Simulation summary

compound, theory, result
pseudomorphic Ru on Pd(110), r2SCAN+rVV10, lattice mismatch strain of the film against fcc (110) at the same volume per atom (positive if the film is stretched) 3.2 %
pseudomorphic V on Ni(110), r2SCAN+rVV10, lattice mismatch strain of the film against fcc (110) at the same volume per atom (positive if the film is stretched) -7.5 %
pseudomorphic Cu on Re(0001), r2SCAN+rVV10, "film strain from lattice mismatch, own FCC (111) reference (+ = tensile, − = compressive) 9.3 %"
Re(0001) substrate with a pseudomorphic Ti coating, r2SCAN+rVV10, lattice mismatch strain with respect to the film's own hcp (0001) (positive for a film in tension) -6.0 %
pseudomorphic Ni on Ag(110), r2SCAN+rVV10, "film strain from lattice mismatch, own FCC (110) reference (+ = tensile, − = compressive) 17.6 %"
Mo(100) substrate with a pseudomorphic Cu coating, r2SCAN+rVV10, "film strain from lattice mismatch, own FCC (100) reference (+ = tensile, − = compressive) 24.8 %; in-plane misfit strain with respect to bcc (100) of the same atomic volume (positive in tension) 11.2 %"
pseudomorphic Ti on bare Ta-terminated theta-TaN(0001), r2SCAN+rVV10, lattice mismatch strain with respect to the film's own hcp (0001) (positive for a film in tension) 0.1 %
Mo(100) substrate with a pseudomorphic Rh coating, r2SCAN+rVV10, "film strain from lattice mismatch, own FCC (100) reference (+ = tensile, − = compressive) 17.3 %; in-plane misfit strain with respect to bcc (100) of the same atomic volume (positive in tension) 4.5 %"
Rh(100) substrate with a pseudomorphic W coating, r2SCAN+rVV10, "ε∥ vs. own bcc (100) (+ tensile, − compressive) -15.3 %; lattice mismatch strain of the film against fcc (100) at the same volume per atom (positive if the film is stretched) -4.9 %"
pseudomorphic Re on W(100), r2SCAN+rVV10, in-plane misfit strain with respect to bcc (100) of the same atomic volume (positive in tension) 2.7 %
Ag(100) substrate with a pseudomorphic Re coating, r2SCAN+rVV10, lattice mismatch strain of the film against fcc (100) at the same volume per atom (positive if the film is stretched) 5.1 %
Pt(100) substrate with a pseudomorphic Ir coating, r2SCAN+rVV10, "film strain from lattice mismatch, own FCC (100) reference (+ = tensile, − = compressive) 2.4 %"